Simulation summary

With r²SCAN, we obtain for KLiZnO2 in C2/m a maximum phonon frequency of 648 1/cm, a highest LO phonon frequency at Γ of 648 1/cm, a DOS-weighted average phonon frequency ωav of 307 1/cm, a Debye temperature from the mean phonon frequency of 589 K, a largest gap in the vibrational density of states (VDOS) of 18 1/cm and a zero-point energy (ZPE) of 57.1 meV/atom.

Calculations on Be2GeSiN4 in I-4, #82 with r²SCAN yield a maximum phonon frequency of 1022 1/cm, a highest LO phonon frequency at Γ of 1022 1/cm, a DOS-weighted average phonon frequency ωav of 589 1/cm, a Debye temperature from the mean phonon frequency of 1131 K, a largest gap in the vibrational density of states (VDOS) of 36 1/cm and a zero-point energy (ZPE) of 109.6 meV/atom.

With r²SCAN+U, we obtain for NiAs2O6 in P-31m, #162 a maximum phonon frequency of 788 1/cm, a highest LO phonon frequency at Γ of 764 1/cm, a DOS-weighted average phonon frequency ωav of 450 1/cm, a Debye temperature from the mean phonon frequency of 863 K, a largest gap in the vibrational density of states (VDOS) of 0 1/cm and a zero-point energy (ZPE) of 83.7 meV/atom.

With r²SCAN+rVV10, we obtain for C14H10Li2O6 in P21/c, #14 a maximum phonon frequency of 3516 1/cm, a highest LO phonon frequency at Γ of 3516 1/cm, a DOS-weighted average phonon frequency ωav of 1020 1/cm, a Debye temperature from the mean phonon frequency of 1957 K, a largest gap in the vibrational density of states (VDOS) of 1458 1/cm and a zero-point energy (ZPE) of 189.7 meV/atom.

With r²SCAN, we obtain for NiCu3 in Pm-3m, #221 a maximum phonon frequency of 278 1/cm, a DOS-weighted average phonon frequency ωav of 185 1/cm, a Debye temperature from the mean phonon frequency of 354 K, a largest gap in the vibrational density of states (VDOS) of 0 1/cm, a zero-point energy (ZPE) of 34.3 meV/atom and a specific heat at constant volume at 298 K of 0.373 J/g·K.

Calculations on rock salt germanium(II) selenide in Fm-3m, #225 with r²SCAN (remark: may be too low, without LO-TO splitting) yield a maximum phonon frequency of 182 1/cm.

With r²SCAN, we obtain for La(SeO3)F in P-1, #2 a maximum phonon frequency of 877 1/cm, a highest LO phonon frequency at Γ of 877 1/cm, a DOS-weighted average phonon frequency ωav of 298 1/cm, a Debye temperature from the mean phonon frequency of 571 K, a largest gap in the vibrational density of states (VDOS) of 134 1/cm and a zero-point energy (ZPE) of 55.4 meV/atom.

Calculations on ZrOSe in P213 with r²SCAN yield a maximum phonon frequency of 571 1/cm, a highest LO phonon frequency at Γ of 571 1/cm, a DOS-weighted average phonon frequency ωav of 257 1/cm, a Debye temperature from the mean phonon frequency of 493 K, a largest gap in the vibrational density of states (VDOS) of 109 1/cm and a zero-point energy (ZPE) of 47.8 meV/atom.

With r²SCAN+rVV10, we obtain for Ni(C2H8N2)(C2O4) in C2/m, #12 a maximum phonon frequency of 3485 1/cm, a highest LO phonon frequency at Γ of 3485 1/cm, a DOS-weighted average phonon frequency ωav of 1118 1/cm, a Debye temperature from the mean phonon frequency of 2145 K, a largest gap in the vibrational density of states (VDOS) of 1338 1/cm and a zero-point energy (ZPE) of 207.9 meV/atom.

With r²SCAN, we obtain for CaZn2N2 in P-3m1, #164 a maximum phonon frequency of 573 1/cm, a highest LO phonon frequency at Γ of 573 1/cm, a DOS-weighted average phonon frequency ωav of 290 1/cm, a Debye temperature from the mean phonon frequency of 556 K, a largest gap in the vibrational density of states (VDOS) of 0 1/cm and a zero-point energy (ZPE) of 53.9 meV/atom.

With r²SCAN+U, we obtain for ZnCrF6 in R-3, #148 a maximum phonon frequency of 717 1/cm, a highest LO phonon frequency at Γ of 702 1/cm, a DOS-weighted average phonon frequency ωav of 299 1/cm, a Debye temperature from the mean phonon frequency of 575 K, a largest gap in the vibrational density of states (VDOS) of 9 1/cm and a zero-point energy (ZPE) of 55.7 meV/atom.

With r²SCAN, we obtain for LiSmP4O12 in C2/c, #15 a maximum phonon frequency of 1343 1/cm, a highest LO phonon frequency at Γ of 1335 1/cm, a DOS-weighted average phonon frequency ωav of 528 1/cm, a Debye temperature from the mean phonon frequency of 1014 K, a largest gap in the vibrational density of states (VDOS) of 106 1/cm and a zero-point energy (ZPE) of 98.3 meV/atom.

With r²SCAN, we obtain for ν-samarium orthoborate a maximum phonon frequency of 1462 1/cm, a highest LO phonon frequency at Γ of 1462 1/cm, a DOS-weighted average phonon frequency ωav of 499 1/cm, a Debye temperature from the mean phonon frequency of 957 K, a largest gap in the vibrational density of states (VDOS) of 213 1/cm and a zero-point energy (ZPE) of 92.7 meV/atom.

With r²SCAN, we obtain for Sr4Zr3TiO12 in P-1 a maximum phonon frequency of 812 1/cm, a DOS-weighted average phonon frequency ωav of 303 1/cm, a Debye temperature from the mean phonon frequency of 580 K, a largest gap in the vibrational density of states (VDOS) of 143 1/cm, a zero-point energy (ZPE) of 56.3 meV/atom and a specific heat at constant volume at 298 K of 0.471 J/g·K.

With r²SCAN, we obtain for Nb4Co5Bi5 in I-4 a maximum phonon frequency of 301 1/cm, a highest LO phonon frequency at Γ of 301 1/cm, a DOS-weighted average phonon frequency ωav of 172 1/cm, a Debye temperature from the mean phonon frequency of 331 K, a largest gap in the vibrational density of states (VDOS) of 19 1/cm and a zero-point energy (ZPE) of 32.1 meV/atom.

With r²SCAN, we obtain for Sc2Co3Si in P63/mmc, #194 a maximum phonon frequency of 361 1/cm, a DOS-weighted average phonon frequency ωav of 212 1/cm, a Debye temperature from the mean phonon frequency of 407 K, a largest gap in the vibrational density of states (VDOS) of 9 1/cm, a zero-point energy (ZPE) of 39.4 meV/atom and a specific heat at constant volume at 298 K of 0.463 J/g·K.

With r²SCAN, we obtain for Mn2C in Pnnm, #58 a maximum phonon frequency of 676 1/cm, a DOS-weighted average phonon frequency ωav of 341 1/cm, a Debye temperature from the mean phonon frequency of 653 K, a largest gap in the vibrational density of states (VDOS) of 94 1/cm, a zero-point energy (ZPE) of 63.3 meV/atom and a specific heat at constant volume at 298 K of 0.480 J/g·K.

With r²SCAN, we obtain for Mg5MnSe6 in C2/m, #12 a maximum phonon frequency of 321 1/cm, a highest LO phonon frequency at Γ of 319 1/cm, a DOS-weighted average phonon frequency ωav of 160 1/cm, a Debye temperature from the mean phonon frequency of 306 K, a largest gap in the vibrational density of states (VDOS) of 0 1/cm and a zero-point energy (ZPE) of 29.7 meV/atom.

With r²SCAN+rVV10, we obtain for Sn2O(C4O4)·H2O in C2/m, #12 a maximum phonon frequency of 3189 1/cm, a highest LO phonon frequency at Γ of 3189 1/cm, a DOS-weighted average phonon frequency ωav of 700 1/cm, a Debye temperature from the mean phonon frequency of 1344 K, a largest gap in the vibrational density of states (VDOS) of 1315 1/cm and a zero-point energy (ZPE) of 130.3 meV/atom.

With r²SCAN+rVV10, we obtain for chalcopyrite lithium indium ditelluride in I-42d, #122 a maximum phonon frequency of 334 1/cm, a highest LO phonon frequency at Γ of 334 1/cm, a DOS-weighted average phonon frequency ωav of 154 1/cm, a Debye temperature from the mean phonon frequency of 296 K, a largest gap in the vibrational density of states (VDOS) of 129 1/cm and a zero-point energy (ZPE) of 28.7 meV/atom.

Calculations on MgCoGe in P4/nmm, #129 with r²SCAN yield a maximum phonon frequency of 299 1/cm, a DOS-weighted average phonon frequency ωav of 207 1/cm, a Debye temperature from the mean phonon frequency of 397 K, a largest gap in the vibrational density of states (VDOS) of 0 1/cm, a zero-point energy (ZPE) of 38.5 meV/atom and a specific heat at constant volume at 298 K of 0.439 J/g·K.

With r²SCAN, we obtain for Sr2GdRuO6 in P21/c, #14 a maximum phonon frequency of 747 1/cm, a DOS-weighted average phonon frequency ωav of 297 1/cm, a Debye temperature from the mean phonon frequency of 570 K, a largest gap in the vibrational density of states (VDOS) of 107 1/cm, a zero-point energy (ZPE) of 55.3 meV/atom and a specific heat at constant volume at 298 K of 0.386 J/g·K.

Calculations on Y3Ag4InS8 in R-3m, #166 with r²SCAN+rVV10 (remark: may be too low, without LO-TO splitting) yield a maximum phonon frequency of 312 1/cm.

Calculations on C8H14O12Sr2 in P21/c, #14 with r²SCAN+rVV10 yield a maximum phonon frequency of 3640 1/cm, a highest LO phonon frequency at Γ of 3640 1/cm, a DOS-weighted average phonon frequency ωav of 1017 1/cm, a Debye temperature from the mean phonon frequency of 1952 K, a largest gap in the vibrational density of states (VDOS) of 1320 1/cm and a zero-point energy (ZPE) of 189.2 meV/atom.